Compound, Case, Method, Remark, "Ionisation energy minus that of the adsorbate-free film (taken from the bulk valence band edge, mean of both sides) [eV]"
unsupported 8-cation-layer Hf0.5Zr0.5O2 (101) slab cleaved from the monoclinic P21/c phase, "Hf and Zr on alternating planes, each surface covered with 2 H2O per 41 Å² cell", one-shot HSE06 on r2SCAN+rVV10 orbitals and geometries, not checked against measurements; sensitive to the arrangement of H, 0.87
"free-standing ZrO2 slab (parent phase: antipolar orthorhombic Pbca, orientation: (001), cation layers: 6)", "top and bottom surfaces each with 2 O swapped for as many NH per 53 Å², Miller indices of the 10.1 × 5.3 × 5.1 Å cell", r2SCAN+rVV10, not checked against measurements; the bare film is only metastable; sensitive to the arrangement of H, -0.14
a free-standing (010) film of 6 cation layers cut from polar orthorhombic (Pca21) HfO2, "polar axis c, with 3 H2O taken up on each face per 26 Å² cell", r2SCAN+rVV10, not checked against measurements; the bare film is only metastable; some molecules are loosely bound and turn easily; sensitive to the arrangement of H, -1.41